Simulation summary

We ran TASK on r2SCAN+rVV10 geometries on 2H-MoSe2 (P63/mmc) with Br on 6.25% of the Se sites (2.0×10²¹ cm⁻³) (bulk layered crystal, periodic array of neutral dopants, at the undoped r2SCAN+rVV10 lattice, no spin-orbit coupling) (remark: not checked against measurements; its carriers are neither clearly free nor bound; the conduction band edge is ill-defined) and found that its shift on doping of the fourth-lowest level into which the conduction band edge splits (majority spin) is 0.072 eV and its spectral weight of the fourth-lowest level into which the conduction band edge splits (majority spin) is 12 %.